Calculations on a neutral O vacancy in Ba3Ga4O9 (P-1) (O-rich) with r²SCAN yield a formation energy of 4.25 eV. Calculations on Co1 Fe4(310) surface (I4/m) with r²SCAN yield a work function of 4.92 eV. With r²SCAN, we obtain for Cd2 La2 Zn15(10-11) surface (R-3m) a surface energy of 1.14 J/m2. Calculations on Cu2 Se1 Sn1 Te3 Zn1 (P1) with r²SCAN+rVV10 yield a volume of 26.8 Å³/atom. With r²SCAN, we obtain for A15 Cr3Ir(111) surface a surface energy of 2.48 J/m2. Calculations on Ba1 Li2 Sn1 Te4 (I-42m) with r²SCAN yield a magnetic moment of 0.00 μB/atom. Calculations on ordered Ga0.2Al0.8Sb (R3m) with r²SCAN yield a volume of 29.3 Å³/atom. With r²SCAN+rVV10, we obtain for B1 S3 Y4 (R-3m) a bulk modulus of 92 GPa. With GGA-PBEsol, we obtain for Rh1 Ta3(211) surface (Pm-3n) a surface energy of 3.00 J/m2. Calculations on Al1 Mg4 Pt2 Si1(0001) surface (P-6m2) with r²SCAN yield an adsorption energy of whole H2 in r2SCAN of -0.08 eV. Calculations on Zn3MoN4 (Pmn21) with G0W0 from r²SCAN yield a calculated excess of the least direct gap over the band gap by G0W0, before the exciton of 0.24 eV. Calculations on ordered Mg0.5Zn0.5S (P-4m2) with HSE yield a calculated least direct gap of 3.82 eV. With r²SCAN, against HSE06's band edges, we obtain for substitutional vanadium on the C site in ZnH2C4O4 (C2/c) a defect's donor level, below the conduction-band bottom of 1.94 eV, a defect's acceptor level, above the valence-band top of 4.45 eV, a defect's deepest level, from the nearer band edge of 1.94 eV, a peak of the defect's emission of 2.09 eV and a defect's classical barrier to capture of 1.65 eV. Calculations on Y2Ir2Al (Immm) with DFT-LDA yield a bulk modulus of 142 GPa. Calculations on Bi1 O9 Ta3 (Pnma) with r²SCAN yield a volume of 12.2 Å³/atom. With HSE, we obtain for As1 B7 F56 Sn16 (Cm) a calculated band gap of 5.11 eV. Calculations on Se4 Ti3(21-30) surface (P6_3/m) with r²SCAN yield a surface energy of 0.65 J/m2. With r²SCAN, we obtain for the (10-11) surface of ScFe6Sn6 (P6/mmm) a work function of 4.41 eV. With r²SCAN+rVV10, we obtain for Cd1 Hg1 I1 P1 (Pmma) a calculated band gap of 1.87 eV. With r²SCAN+U, we obtain for Co1 Ni1 O3 (P-1) a density of 6.02 g/cm³ and an energy above competing phases of 65 meV/atom. With r²SCAN, we obtain for Ag3 Bi2 Cs2 (R-3m) a density of 5.16 g/cm³, an energy above competing phases of 225 meV/atom and a states at Fermi level of 1.03 per eV per atom. With r²SCAN, we obtain for Al2 Ni1 Sr1 (Cmcm) a volume of 20.8 Å³/atom. With r²SCAN+rVV10, we obtain for Be1 Hg3 Se4 (P-43m) a formation energy of -0.37 eV/atom. Calculations on BaTa6O16 (Amm2) with HSE yield a formation energy of -3.00 eV/atom.